DFT results

Crystal  Symmetry  System  Functional  Result
TiFeNi₂  P4/mmm  kelvin: 600  PBEsol+DMFT at 600 K  magnetic ions' share of the states at the poorer edge of the gap by DMFT, taken as 0 if there is no gap or a wide band sets it 0.0 %
NaAg₂  Fd-3m  -  DFT (r2SCAN)  density 6.39 g/cm³; cohesive energy 2.35 eV/atom; states at Fermi level 0.27 per eV per atom